Calculated properties

According to DFT-HSE06, GdOs2Si2 (I4/mmm) has a magnetization M of 1.45 μB per atom.

According to HSE06+D3(BJ), monoclinic OsKOBr4 (C2/m) has a magnetization M of 0.14 μB per atom.

According to DFT-r2SCAN, tetragonal Ga4Mn5V (101) (P4/mmm) (t_film = 11.1 Å) (remark: doubtful) has a magnetization M of 1.36 μB per atom.

At the DFT-r2SCAN level, monoclinic AlCuPt4Co2 (Cm) shows a magnetization M of 0.51 μB per atom.

At the DFT-HSE06 level, a (001)-cut slab of RuMgO4 (about 10 Å thick, orientation given in the ordered crystal's axes, with selenium in place of the outermost oxygen) shows a magnetization M of 0.17 μB per atom.

At the DFT-r2SCAN level, the (110) surface of Co2CuAl2 (I4/mmm) (4.0 Å film) shows a magnetization M of 0.70 μB per atom.

According to DFT-HSE06, the (10-10) surface of FePt5 (P-62m) (12.4 Å film) has a magnetization M of 0.97 μB per atom.

At the DFT-HSE06 level, monoclinic Co5Fe2 (C2/m) shows a magnetization M of 2.15 μB per atom.

At the optPBE-vdW level, the (100) surface of RaCrS2 (P4/nmm) (9.2 Å film) shows a magnetization M of 1.00 μB per atom.

At the DFT-PBEsol level, a (100)-cut slab of PtB (roughly 8 Å in thickness, outermost Pt sites occupied by Co) shows a magnetization M of 0.30 μB per atom.

According to DFT-PBEsol, the (101) surface of Mn5ZnGa4 (P4/mmm) (7.9 Å film) has a magnetization M of 1.37 μB per atom.

According to DFT-r2SCAN, tetragonal Ni2PtFe (100) (I-4m2) (t_film = 5.4 Å) has a magnetization M of 1.33 μB per atom.